bare (010) surface of NiSi (space group Pnma, b < a and b < c), surface Ni atom (bonded to 4 Si, and to I and Ti of the adsorbate; 0.2 Å above the adsorbate-free surface's top heavy atom) beside intact adsorbed TiI4, adsorbed at an areal density of 0.89/nm²; r2SCAN ΔSCF on r2SCAN+rVV10 geometries (remark: its lab check passed, but had no case like this; the thin slab distorts; the surface is metastable, as it has a lower form; partly dissociated, with a bond stretched by over 18%; at best metastable, as a reacted form is lower); core-level Ni 2p3/2 binding-energy shift (relative to the substrate's own line): -0.63 eV; initial-state part of the Ni 2p3/2 shift (relative to the substrate's own line): -0.55 eV; final-state (screening) part of the Ni 2p3/2 shift (relative to the substrate's own line): -0.08 eV
clean (110) surface of molybdenum, Ni atom (bonded to 3 C, and to 4 Mo of the surface) of intact adsorbed NiCp2, adsorbed at an areal density of 0.89/nm²; RPBE ΔSCF on r2SCAN+rVV10 geometries (remark: not checked against measurements; partly dissociated, with a bond stretched by over 18%; at best metastable, as a reacted form is lower; less sure for a transition metal in a compound); core-level Ni 2p3/2 binding-energy shift (relative to Ni bonded to 4 C in gaseous Ni(CO)4, after adding the adsorbate-free surface's work function): -4.44 eV
NH<sub>2</sub>/NH-terminated β-Si<sub>3</sub>N<sub>4</sub>(0001) with 6.0 NH<sub>2</sub> nm⁻² and 6.0 NH nm⁻², Ni atom (in C5H5Ni; bonded to 2 C, and to 3 N of the surface) of the adsorbed product of the step N-H* + NiCp2 → N-Ni(C5H5)* + CpH, adsorbed at an areal density of 0.67/nm²; r2SCAN ΔSCF on r2SCAN+rVV10 geometries (remark: not checked against measurements; the product may have lower forms; less sure, as electrons probably drifted into a level that the hole pulls down; functionals disagree widely; less sure for a transition metal in a compound); core-level Ni 2p3/2 binding-energy shift (relative to Ni bonded to 4 C in gaseous Ni(CO)4): -4.69 eV; final-state (screening) part of the Ni 2p3/2 shift (relative to Ni bonded to 4 C in gaseous Ni(CO)4): -0.65 eV